Simulation summary

1. bare TiN(100), surface Ti atom (bonded to 5 N, and to C of the adsorbate; level with the adsorbate-free surface's top heavy atom) beside intact adsorbed 1,3-dimethylimidazol-2-ylidene, coverage 0.86 per nm²: PBEsol ΔSCF on r2SCAN+rVV10 geometries (remark: its lab check passed, but had no case like this; its calibration, in a metal, may not carry over; the hole is probably overscreened in this small cell) Ti 2p3/2 BE (vs. E_F, one-point calibration to experiment) 454.88 eV
2. bare C54-TiSi2(001), surface Ti atom (bonded to 8 Si, and to C of the adsorbate; 0.1 Å above the adsorbate-free surface's top heavy atom) beside intact adsorbed HfCp(NMe2)3, coverage 0.64 per nm²: RPBE ΔSCF on r2SCAN+rVV10 geometries (remark: its lab check passed, but had no case like this; the thin slab distorts; the surface is metastable, as it has a lower form; partly dissociated, with a bond stretched by over 18%; its calibration, in a metal, may not carry over) Ti 2p3/2 BE (vs. E_F, one-point calibration to experiment) 453.96 eV
3. hydroxylated anatase TiO2(001) at a terminal OH coverage of 4.7 nm⁻², Ti atom (in Cl3Ti; bonded to 3 Cl, and to 2 O of the surface) of the adsorbed product of the step O-H* + TiCl4 → O-TiCl3* + HCl, coverage 0.78 × 10¹⁴ cm⁻²: PBEsol ΔSCF on r2SCAN+rVV10 geometries (remark: its lab check passed, but had no case like this; the real surface's full reconstruction is left out; its calibration, in a metal, may not carry over; the product may have lower forms; less sure, as electrons probably drifted into a level that the hole pulls down; less sure for a transition metal in a compound) E_B(Ti 2p3/2) (adsorbate-free surface E_vac = 0, calibrated to one experimental line) 462.93 eV
4. monoclinic HfO2(010) between TiN(001) electrodes with 7.5 more O per nm², Ti atom (bonded to 3 O at 1.83 to 1.98 Å and 2 N at 2.05 to 2.08 Å; 0.8 Å outside the electrode's outer plane) in a stack: LAK ΔSCF on r2SCAN geometries (remark: atoms' shifts narrowly missed their lab check; one small model of the interface) Ti 2p3/2 BE (vs. E_F, calibrated to one measured line) 456.33 eV, E_B(Ti 2p) − mean E_B(Ti 2p, electrode interior) 1.31 eV